DFT results

crystal & space group & theory & computed band gap [eV] \\
\hline
titanium triselenide (TiSe$_3$) & P2$_1$/m, monoclinic & rev-vdW-DF2 & 0.00 \\
Al$_2$GeMgN$_4$ & I-42m, tetragonal & DD-RSH-CAM with spin-orbit coupling & 5.45 \\